Simulation summary

With MACE-MPA-0 (machine-learned potential), we obtain for Pd5P [Cmme] a lowest optical phonon frequency at Γ (imaginary shown as negative) of -152.2 cm-1.
With BLYP, we obtain for PtCu3RuTa [Cc] a computed energy gap of 0.00 eV.
Calculations on PdRuSb [F-43m] with r²SCAN+rVV10 yield a mean density of states in a window of roughly ±0.2 eV centred on EF of 0.532 states/eV per atom and an average Fermi velocity of 5.675 10⁵ m/s.
With SevenNet-0 (machine-learned potential), we obtain for Ti8P2Sb5As [Fmm2] (remark: doubtful: it relaxed to a cell whose proportions differ from the given one's by over 8%) a volume per atom of 19.6 Å³/atom.